First-principles data

formula & symmetry & case & functional & remark & Co–Co distance for the most elongated neighbor pair under 20% average linear strain [angstrom] \\
\hline
Co & P63/mmc & in hydrostatic tension & DFT-PBEsol & past the first instability in PBEsol & 2.938 \\